Calculated properties

| crystal | symmetry | method | CIE L* | CIE 1976 a* coordinate | b* | chroma C* |
|---|---|---|---|---|---|---|
| La₂Pd₄Ga₃Sn | P4̄m2 | r²SCAN | 82 | 0.00 | 18 | 18 |
| Au₂GaAl₆ | Immm | r²SCAN | 74 | -2 | -12 | 12 |
| LaSc₅Rh₄ | P4/mmm | r²SCAN | 78 | -2 | 13 | 13 |
| SrAu3Sn | I4mm | r²SCAN | 86 | -7 | 9 | 11 |
| WPd₂Au | R3̄m | r²SCAN | 81 | 2 | 1 | 3 |
| TbNiGa₄ | Cmcm | r²SCAN | 82 | 1 | 0.00 | 1 |
| Hf₃C₂N | Immm | r²SCAN | 58 | 3 | -4 | 5 |
| SrRh6Sb4 | P-6m2 | r²SCAN | 78 | -5 | 6 | 7 |
| Ir₄ZnAl₃ | R3̄m | r²SCAN | 73 | 1 | 4 | 4 |
| Ag₃Zn₁₂Ga | P4/mmm | r²SCAN | 94 | 2 | 3 | 3 |
| YSc2Pd2 | P4/mbm | r²SCAN | 76 | -1 | 10 | 10 |
| AgIn₅Ga₄ | P4/mmm | r²SCAN | 96 | 0.00 | 0.00 | 0.00 |